Simulation summary

Crystal & Case & Method & Remark & Hf Bader charge (ground state) [e] & Q$_{Bader}$ of Hf (final state, incl. core-hole charge) [e] & Initial-state ΔBE(Hf 4f7/2) range across like atoms (max − min) [eV] \\
\hline
bare m-HfO$_2$(001) surface & surface Hf atom (bonded to 5 O, and to F of the adsorbate; 0.9 Å below the adsorbate-free surface's top heavy atom; one of 3 alike) beside reacted ClF3 (split into ClF (on O) and 2 × F (on Hf)), coverage 0.95 × 10¹⁴ cm⁻² & r2SCAN on r2SCAN+rVV10 geometries & the surface is metastable, as it has a lower form; other products may be lower & 2.64 & 2.79 & 0.31 \\